Q: What does r²SCAN+rVV10 give for LaP(100) covered by KCl(100), fit 2?
A: The work of separation W_sep is 0.273 J/m², the shortest interfacial contact distance is 3.24 angstrom and the interface dipole potential step ΔV is -0.660 eV.

Q: What does r²SCAN+rVV10 give for ZnO(0001)A covered by NiTe₂(0001) (remark: this method failed a lab check: work of separation)?
A: The work of separation W_sep is 0.927 J/m².

Task: estimate the r²SCAN+rVV10 result for GdTaO₄(001) covered by ScAl₃N₄(010) [wurtzite (11-20)].
Answer: work of separation W_sep 2.78 J/m², shortest interfacial contact distance 1.79 angstrom and interface dipole potential step ΔV -1.64 eV

Task: estimate the r²SCAN+rVV10 result for Fm-3m HgF2(110) on Pnma CaSnO3(100).
Answer: work of separation W_sep 2.04 J/m², shortest interfacial contact distance 2.02 angstrom and interface dipole potential step ΔV -1.54 eV